bare, unpassivated (100) TiN, F atom (bonded to Si, and to Ti of the surface; one of 2 alike) of intact adsorbed SiF2, adsorbed at an areal density of 0.86/nm² | r2SCAN ΔSCF on r2SCAN+rVV10 geometries (remark: not checked against measurements) | F 1s binding energy shift relative to F bonded to Si in gas-phase SiF2 (work function of the adsorbate-free surface added): -4.28 eV | F 1s BE shift, initial-state part (adsorbate-free surface WF added, reference: F bonded to Si in gas-phase SiF2): -1.22 eV | F 1s BE shift due to final-state effects, referenced to F bound to Si in SiF2 vapor (WF of the adsorbate-free surface added to the BE): -3.06 eV
clean (111) surface of rhodium, band of the C-H stretch of CH2 bonded to C and two Rh (the lower in wavenumber of 2 such; one mode per cell) at the reacting site before the step Et* + H* → C2H6 (earlier: C2H6 dissociates at a bond to H), A_cell = 1.0 nm² | PBEsol | average length of the bonds undergoing the stretching vibration: 1.187 Å
α-Al2O3 (space group R-3c), F_O-F_O pair, charge -1, spin 1/2, about C1 symmetry, nucleus: F with 3 Al at 1.83 to 2.11 Å and 1 F at 2.06 Å, part of the defect, 3.01 Å from the atom with the most spin | HSE06 (remark: this charge is never the stable one) | Voronoi atomic spin population ρ: 0.000 electrons
ZrI4* + AlH2* → AlH2I* + ZrI3* over Al-terminated ZrAl3(110) in the D0_23 structure | rev-vdW-DF2 (remark: this method missed its lab check) | activation energy E_a (reference: reactants adsorbed separately): 0.86 eV
Ni(cyclo[C(CHCH3)CHCHCHCH])(EtCp) adsorbed on Ni/Si-terminated NiSi(010) (axes b < a < c) | optB88-vdW//rev-vdW-DF2 (remark: the same calculation in rev-vdW-DF2 missed its lab check; an adsorbate's ring lies on the surface, and has nearly left its metal) | ΔE_f (vs. Ni(s), CH4(g), H2(g)): 11.79 eV
Si0.5Ge0.5(100)-(2×1), with one Cl on each dimer atom, etch step Cl(g) → Cl (on its neighbour Si), with none of the surface's bonds parted (the first reaction of Cl• near the Si-Si back bond of (*Ge)(*GeCl)(*Si)SiCl), 1.22 nm² cell | r2SCAN+rVV10 (remark: its electronic state is in doubt; one random arrangement of the alloy; the etchant has already bound at the start; the saddle may be that of another motion) | vibrational zero-point correction to ΔE‡, relative to the first structure on the path: -0.02 eV
O vacancy plus H close to the interface between monoclinic-phase HfO2(001) and amorphous SiO2, within monoclinic HfO2, 0.8 Å away from interface no. 2 | r2SCAN (remark: one site in one model; includes a wider rearrangement of the stack; not checked against measurements) | binding energy (positive if bound) relative to interstitial H 4.7 Å into the monoclinic HfO2 (Fermi level at the CBM of monoclinic HfO2): 1.17 eV
AlN, S_N defect, overall spin moment 0 μB when the defect charge is +1, 1 μB when it is 0 | DD-r2SCAN | (0/+) charge transition level above the VBM: 5.79 eV | donor ionization energy (0/+): 0.85 eV
In-Ga-O in the amorphous phase (In:Ga at. ratio 1:5), O atom (bonded to 2 In and 2 Ga; 4.00 Å from the defect) at an O vacancy with two H 4.2 and 7.2 Å away (charge +2; as one H on metal and a hydroxyl; the missing O was bonded to 3 Ga; the metals nearest to the vacant site are Ga at 1.9 Å, Ga at 2.2 Å, Ga at 2.3 Å, Ga at 3.0 Å and Ga at 3.0 Å) | LAK on r2SCAN geometries (remark: such values missed their lab check; a learned potential made the glass) | NQCC C_Q for ¹⁷O: -2.16 MHz
second transition state in the aqueous cleavage of the Ge-O bond of Ge(GeH3)(OH)2-OGeH3 (a cluster model of germanium's native oxide) by F⁻, 3 further explicit waters, etchant at 1 mol/L, associative path; at this point: Ge-O breaks | ωB97M-V/SMD//B3LYP-D4 | Ge-O Wiberg bond order (bond to the leaving group): 0.10 | IAO charge on the central Ge atom: 1.38 e | q_IAO(leaving O): -0.97 e
low quartz (SiO2), Ge_Si-Ga_Si pair, charge 0, spin 1/2, about C1 symmetry, nucleus: O with 1 Ge at 1.81 Å and 1 Ga at 2.01 Å, with the most spin | HSE06 (remark: HSE06, which gave the structure, may spread the hole too far) | spin-up minus spin-down p occupation in the atom's PAW sphere: 0.707 electrons
amorphous In-Ga-Zn oxide (In:Ga:Zn = 1:2:1), O atom (bonded to 3 In and 1 Ga; to 2 In and 1 Ga without the defect; 3.10 Å from the defect) at an O vacancy holding two H (charge +2; as one H on metal and a hydroxyl; the missing O was bonded to 2 In, 1 Ga and 1 Zn; nearest metals Zn at 2.0 Å, In at 2.2 Å, In at 2.3 Å, Ga at 2.5 Å and In at 3.4 Å) | HSE06 on r2SCAN geometries (remark: such values missed their lab check; a learned potential made the glass; the sign means little, as η is near 1) | NQCC C_Q for ¹⁷O: 2.49 MHz
thermal ALD of Co on Co(0001) from Co(tmeda)Cl2, then SiH4, doses: 10 Pa for 2 s then 100 Pa for 10 s, with 5 s purges, tmeda: tetramethylethylenediamine | a mean-field microkinetic model on optB88-vdW//rev-vdW-DF2 (worse than guessing on published processes) (remark: this model missed its lab check; the model has no sink for the precursor's carbon, so any that stays limits growth; some by-products' volatility is assumed; saturation is unsure, as dense layers rebuild the surface; no growth of Co, with solid Si favoured; that may be false, as this functional puts deposition too far uphill) | net growth per cycle (GPC) of Co at 100 °C: 0.00 atoms/nm²
RuHCl3 + AlH3 → RuH2Cl2 + AlH2Cl (gas-phase ligand exchange) | ωB97M-V//ωB97X-D3(BJ) (remark: not checked against measurements; a ground state's spin is unsure) | 298 K reaction enthalpy: -163.3 kJ mol⁻¹ | molar Gibbs energy change on reaction at 100 °C and a pressure of 1 bar: -173.6 kJ mol⁻¹ | molar Gibbs energy change on reaction at 200 °C and a pressure of 1 bar: -176.6 kJ mol⁻¹ | molar Gibbs energy change on reaction at 300 °C and a pressure of 1 bar: -179.7 kJ mol⁻¹ | molar Gibbs energy change on reaction at 400 °C and a pressure of 1 bar: -182.9 kJ mol⁻¹
cubic Mo (space group Im-3m), Cu-Cl complex formed by replacing two Mo atoms with one Cu and one Cl, 4.12 Å pair in a 108-site cell, parent sites 4.46 Å apart, 3 host atoms common to both first shells | PBEsol on rescaled r2SCAN geometries (remark: the same calculation in r2SCAN missed its lab check on indium's pairs in Cu and Ag) | binding energy E_b (positive values indicate an attractive interaction): 0.050 eV
cubic Y2O3, O_i-O_i pair, charge 0, C1 symmetry, local vibrational mode: the 2nd highest of 2, mainly a stretch of O-O | r2SCAN (remark: its lab check passed, but had no case like this) | harmonic isotopic frequency shift on replacing ¹⁶O with ¹⁸O at both O sites of the defect: -23.1 1/cm | isotopic shift in harmonic frequency on substituting ¹⁸O for ¹⁶O at a site 1.48 Å from the defect's O: -27.7 1/cm